Calculated properties

Crystal & Space group & Case & Method & Result & expt. \\
\hline
SnO$_{2}$ & C2, No. 5 & (001) biaxial strain, ε = -1% & DFT-PBEsol & calculated minimum vertical band gap 2.389 eV & unstrained SnO2 (P42/mnm): band gap 3.6 eV (bulk) \\
β-AlCo & - & - & DFT-r2SCAN & D$_{calc}$ 6.354 g/cc; mean nearest-neighbour (NN) spacing 2.443 Å; a 2.821 Å; average nearest-neighbor distance at the 8-coordinate Co site 2.443 Å & density 6.04 g/cm³ (given as specific gravity), a = 2.85 Å (CsCl type) \\